tetragonal TiNiSi2 in P4/mmm was studied in DFT-LDA, where its bulk modulus B_0 equals 179 GPa.
Within DFT (PBEsol), a hexagonal ZrTi2C(11-20) slab in P6_3/mmc (4.5 Å film) is found to have an E_surf of 2.45 J/m2.
A V_Ti^0 center (next to 6 S) in trigonal ordered TiS1.5Se0.5 in P3m1 (24-atom cell) was studied in r2SCAN+rVV10 (remark: doubtful: the average over energy may be far from the value at the Fermi level itself, and can even change the other way), where its near-Fermi-level density of states (DOS, window half-width ≈ 0.4 eV) equals 0.392 states/eV per atom.
A V_Si^0 center (site 2 of 4) in orthorhombic ordered Hf0.5Ti0.5Si2 in Amm2 (30-atom cell) was studied in r2SCAN meta-GGA, where its near-Fermi-level density of states (DOS, window half-width ≈ 0.4 eV) equals 0.265 states/eV per atom.